DFT results

compound, system, functional, remark, result
surface decomposition of SiCl3* to SiCl2* + Cl* on the Si termination of NbSi2(10-12), -, harmonic transition-state theory on r2SCAN+rVV10//rev-vdW-DF2, the same calculation in rev-vdW-DF2 missed its lab check on barriers, "lg(k_fwd/s⁻¹) at 200 °C 10.9; lg(k_fwd/s⁻¹) at 300 °C 11.1; lg(k_fwd/s⁻¹) at 400 °C 11.3; log10 of the reverse rate coefficient in s⁻¹ per surface site at 300 °C, for unit coverages of the reacting species 6.6"
"ZrO2:Be (Pca2₁, 6.25% cation-site substitution, 3.12% of O sites vacant for charge balance)", "fully relaxed, single Zr30Be2O62 SQS", DFT (r2SCAN), not checked against measurements, a-axis lattice parameter 5.281 Å; lattice constant b 5.068 Å; c-axis lattice parameter 5.111 Å
the reaction N2H4* → 2 NH2* on Ru(0001) precovered with 2.5 acac per nm², "1.59 nm² cell, acac: acetylacetonate", harmonic transition-state theory on r2SCAN+rVV10//rev-vdW-DF2, the same calculation in rev-vdW-DF2 missed its lab check on clean surfaces' barriers; any barrier to entering the layer is left out, "log₁₀ of the reaction probability per gas-surface collision at 300 °C, without blocking by the layer 0.0"
the gas-phase reaction AlMeCl2(CO) → AlMeCl2 + CO, -, ωB97M-V//PBE0-D3(BJ), this method missed its lab check, bond-breaking enthalpy at 298 K 34.4 kJ mol⁻¹; reaction Gibbs free energy at 298 K and 1 bar -5 kJ mol⁻¹; reaction Gibbs free energy at 500 K and 1 bar -33 kJ mol⁻¹; reaction Gibbs free energy at 700 K and 1 bar -61 kJ mol⁻¹
amorphous Al2O3 surface with an OH density of 7.2 nm⁻², "reaction OH* + BuCCH → C6H9* + H2O (BuCCH = 1-hexyne), lateral cell area 1.11 nm², under 10 Pa of gas", transition-state theory on r2SCAN+rVV10, this method missed its lab check on sticking probabilities; one patch of a glass that a learned potential made; the slab has a lower form, base-10 logarithm of the reverse rate coefficient in s⁻¹ at 250 °C 12.0; lg of the reactive collision probability at the surface at 250 °C -14.7
gas-phase dissociation Ta(NtBu)(OH)2⁺ → Ta(NtBu)(OH)⁺ + OH, -, ωB97M-V//ωB97X-D3(BJ), not checked against measurements, dissociation energy (T = 0 K) 5.23 eV
diamond cubic Si, substitutional Se atom (Se_Si), r2SCAN with HSE06 band edges, -, ZPL energy for electron capture by the +2 charge state 0.70 eV
O-site Cl in amorphous In-Ga mixed oxide ([In]:[Ga] = 1:1), "at EF = E_CBM, against ½Cl2 and ½O2", HISS, a learned potential made the glass; not checked against measurements, standard deviation of the defect formation energy across sites (q = +1) 0.31 eV